crystal, space group, case, method, remark, computed min. direct gap [eV], expt.
TlSbF₆, #12, "(100) surface, slab thickness = 7.6 Å", HSE12s, -, 5.961, -
KScS₂, #166, "(11-20) surface, slab thickness = 9.5 Å", HISS, -, 3.231, -
NbCuSe₂, #186, "(11-20) surface, slab thickness = 3.5 Å", HSE06, doubtful, 0.328, -
CdSe, #136, "(101) surface, slab thickness = 11.2 Å", HSE06, -, 2.184, bulk CdSe (P63mc): band gap = 1.8 eV (0 K)
MgZn2Te3, I-4m2, "(100) surface, 4.4 Å film", r²SCAN, -, 2.747, -
LuPO₄, #88, -, HISS, -, 8.906, LuPO4 (I41/amd): band gap = 8.3 eV
Cs₂TeCl₄Br₂, #139, "(100) surface, slab thickness = 3.8 Å", HSEsol, -, 3.551, -
In₂GaNSb₂, #156, "(11-20) surface, slab thickness = 8.2 Å", GGA-PBEsol, -, 0.311, -